optB86b-vdW on r2SCAN geometries gives In migration by the vacancy mechanism in TiAlN2 (space group I41/amd) (an ordered alloy, on N's site, paired with a vacancy of N) (remark: not checked against measurements; an upper bound; activation energies built on it missed their lab check) a migration barrier (along [010]) of 3.42 eV, a upper bound on the migration barrier (in all three dimensions) of 3.42 eV and a top of the highest hop in which the guest moves (above the lowest guest-vacancy pair) of 1.65 eV.

binary-encounter-Bethe (BEB) theory on Hartree-Fock orbitals with an ωB97M-V threshold predicts that gaseous IrO (name: iridium monoxide) (remark: not checked against measurements; a ground state's spin is unsure) has a total electron-impact ionization cross section at 10 eV of 0.0988 Å² and a total electron-impact ionization cross section at 12 eV of 0.514 Å².

HSE06-D3(BJ)//r2SCAN+rVV10 predicts that the etch step (*Ge)GeF3 + *Ge-F → *Ge + *Ge + GeF4(g) (GeF4 leaving, with a neighbour's F; once the site has reacted with 2 F2) on F-Ge(110) surface with each top Ge atom singly terminated (periodic slab with a lateral area of 1.36 nm²) (remark: its k-points omit Γ, so the gap may be too wide; may include the relief of strain in an etched pit; other bonds change too) has a calculated gap of the thin slab with its surface states (after the step, with any gaseous product gone) of 1.79 eV, a highest occupied level of the slab (after the step, with any gaseous product gone, relative to vacuum) of -7.50 eV and a lowest unoccupied level of the slab (after the step, with any gaseous product gone, relative to vacuum) of -5.71 eV.

harmonic transition-state theory on optB88-vdW//rev-vdW-DF2 predicts that F loss from SiHF* to give SiH* and F* on the Si-terminated (210) facet of HfSi (axis convention b < c < a) (remark: the same calculation in rev-vdW-DF2 missed its lab check on barriers) has a log10 of the forward rate constant in s⁻¹ (200 °C) of 11.5, a log10 of the forward rate constant in s⁻¹ (300 °C) of 11.7, a log10 of the forward rate constant in s⁻¹ (400 °C) of 11.9 and a log10 of the backward rate constant in s⁻¹ (300 °C, per site at unit coverages) of 9.1.

r2SCAN meta-GGA predicts that an H atom (neighbours Zn at 1.57 Å (which has 3 O), Zn at 1.70 Å (3 O); nearest O at 2.44 and 2.47 Å) at an O vacancy with one H 2.2 Å away (charge -1; as H on metal; the missing O was bonded to 4 Zn; the metals nearest to the vacant site are Zn at 1.6 Å, Zn at 1.6 Å, Zn at 1.9 Å, Zn at 2.3 Å and Zn at 3.4 Å) in a-InZnO (In:Zn = 1:5) (remark: such values missed their lab check, which had only other elements; a learned potential made the glass; it may ionize in a larger cell; metals trap two of the electrons, and in HSE06 such forms are almost never as stable as charge +1) has a quadrupole coupling C_Q of ²H of 0.065 MHz and a field-gradient asymmetry η of 0.48.

HSE06 hybrid DFT predicts that a vacant O site near the interface of orthorhombic-phase HfO2(100) on amorphous Al2O3 (at a depth of 2.8 Å inside the orthorhombic HfO2, measured from interface 2, with 4 Hf nearest neighbours) (remark: one site in one model) has a net spin moment (charge state -2) of 0.00 μB and a shortest distance across the vacancy, Hf-Hf (charge state -2) of 3.00 Å.

DD-PBE0 on HSE06 geometries gives a defect pair of an Al-for-Si substitution and a S-for-O substitution (AlSi–SO) in alpha-quartz SiO2 (space group P3_221, trigonal) (charge +2, spin 1/2, about C1 symmetry, nucleus: O with 1 S at 1.58 Å and 1 Si at 1.74 Å, 1.58 Å from the atom with the most spin) an isotropic ¹⁷O hyperfine coupling a of -27.3 MHz, an axial ¹⁷O hyperfine coupling b (A∥ = a + 2b) of -29.2 MHz, a quadrupole coupling eQVzz/h of ¹⁷O of -10.1 MHz and a net spin on the atom (in its Voronoi cell) of 0.156 electrons.

r2SCAN meta-GGA gives a freestanding 1.2-nm-thick (10-10)-oriented thin film of Al3Ir (space group P6_3/mmc, hexagonal) (10-layer slab, Al-terminated on both sides) (remark: partly reconstructed from the ideal cut) a density of states at the Fermi level of 0.280 states/(eV atom).

DD-RSH-CAM predicts that a Pt-for-Hf substitution (PtHf) in CdI2-type HfS2 (remark: a charge may not be stable) has a lowest stable charge of -2 e.

RPBE on rescaled r2SCAN geometries predicts that interstitial I in TaN (space group P-62m) (I takes a site of N and pushes that atom out, under 1 bar each of HI and H2, if no compound forms) (remark: not checked against measurements; the small cell strains the interstitial, raising its energy) has a log10 of the solubility in I atoms per host atom (100 °C) of -173.4, a log10 of the solubility in I atoms per host atom (400 °C) of -98.7 and a log10 of the solubility in I atoms per host atom (800 °C) of -64.0.

DD-PBE0 on HSE06 geometries gives a defect pair of a Ca-for-Hf substitution and a Si-for-Hf substitution (CaHf–SiHf) in monoclinic HfO2 (charge -1, spin 1/2, about C1 symmetry, nucleus: Si with 5 O at 1.67 to 1.84 Å, part of the defect, 1.73 Å from the atom with the most spin) (remark: this charge is never the stable one) a net spin on the atom (in its Voronoi cell) of -0.004 electrons.

HSE06 on r2SCAN geometries gives an O atom (bonded to 1 Ga and 3 Zn; 3.32 Å from the defect) at interstitial H (charge -1; as H on metal; nearest metals Zn at 1.6 Å, Zn at 1.7 Å, Zn at 2.7 Å, Zn at 2.9 Å and Zn at 3.0 Å) in a-GaZnO (Ga:Zn = 1:5) (remark: such values missed their lab check; a learned potential made the glass; usually not the lowest form at this charge; includes a lasting rearrangement of the glass) a quadrupole coupling C_Q of ¹⁷O of -2.89 MHz.